orthorhombic Mg2ZnS3 (space group Cmc2_1) was studied in r2SCAN meta-GGA, where its ε_s equals 7.

Within HSE06 hybrid DFT, rock-salt MgSe (space group Fm-3m) is found to have an ε_s of 18.

rhombohedral SrGe(BO3)2 (space group R-3) was studied in r2SCAN meta-GGA, where its ε_s equals 9.

Within r2SCAN meta-GGA, orthorhombic CaNbO2N (space group Pmc2_1) is found to have an ε_s of 54.